- Ir1 Mn3 Rh2 Sn3 Ti3 in Imm2, No. 44: optB88-vdW (remark: doubtful: it includes the strain energy of another functional's geometry) ΔH$_{mix}$ relative to TiMnRhSn (F$\bar{4}$3m) and TiMnIrSn (F$\bar{4}$3m) -0.654 meV/atom